orthorhombic YSc₂Mg₂ (Cmcm, #63)
functional: r2SCAN
mean atomic volume: 25.4 Å^3/atom

MoMnGaC (P63mc)
functional: r2SCAN
V_zz at the C nucleus: 0.37 ×10²¹ V/m²
C quadrupolar asymmetry parameter η_Q: 0.00

HfIn2 (Cmcm)
functional: r2SCAN
enthalpy of formation: -0.18 eV/atom

tetragonal InGeSbO₆ (P4₂nm, #102)
functional: HSE06
calculated E_g: 2.64 eV

tetragonal Sr₄Hf₃O₁₀ (I4/mmm, #139)
functional: r2SCAN
Hf 5d orbital occupancy per atom: 1.8
DOS-weighted average of E − E_VBM over occupied Hf 5d states: -2.97 eV
O 2p orbital occupancy per atom: 5.1
DOS-weighted average of E − E_VBM over occupied O 2p states: -1.79 eV

monoclinic Na₂MnNp₂S₆ (C2/m, #12)
functional: r2SCAN
magnetization M: 0.00 μB/atom

AgHgCl (Pmn21)
functional: r2SCAN+rVV10
average electron effective mass: 0.23 m₀

triclinic C₅H₁₀Cl₄N₃O₂P₃ (P1̄, #2)
functional: r2SCAN+rVV10
average electron effective mass: 4.90 m₀

monoclinic Bi₂AlS₄Cl (C2/m, #12)
functional: r2SCAN+rVV10
conduction-band mass along the layers: 0.37 m₀
m_e* (DOS): 0.64 m₀
effective density of states in the conduction band at 300 K: 1.3e+19 cm^-3
CB1–CB2 separation: 0.63 eV
valence-band hole effective mass: 0.73 m₀
in-plane hole effective mass: 0.51 m₀

triclinic FeSb₂F₈ (P1̄, #2)
functional: r2SCAN+U+rVV10
B/G: 2.51
v_l: 3.42 km/s
shear wave velocity: 1.75 km/s
average sound speed v_avg: 1.96 km/s
Debye temperature: 240 K
κ_ph,min: 0.65 W/mK

monoclinic C₅H₆N₄O (P2₁/c, #14)
functional: r2SCAN+rVV10
VB1–VB2 splitting: 0.00 eV

cubic Cs₂TlCuF₆ (Fm3̄m, #225)
functional: r2SCAN shifted to the HSE06 gap
long-wavelength limit of the optical refractive index n_∞: 2.15
ε_∞: 4.64
real refractive index (589 nm): 3.11
direct absorption edge (α = 1 μm⁻¹): 1.71 eV
calculated E_onset − E_g: 0.01 eV
direct absorption edge (α = 10 μm⁻¹): 1.84 eV